| compound | case | theory | remark | G(INT4, adduct) − G(separated reactants) at 25 °C [kJ mol⁻¹] | free-energy difference at 25 °C (fifth transition state, with Si–O cleavage, minus separated reactants) [kJ mol⁻¹] | Gibbs free energy of the product complex relative to the separated reactants at 25 °C [kJ mol⁻¹] |
|---|---|---|---|---|---|---|
| aqueous SiF3-OSi(OH)3 + H2PO4⁻ reaction (Si–O cleavage, SiO2 cluster model) | plus 3 explicit H2O, etchant conc. 1 M, proceeding associatively | LC-ωPBE-D3(BJ)/SMD//B3LYP-D4 | this method missed its lab check | -11.6 | 5.2 | -23.1 |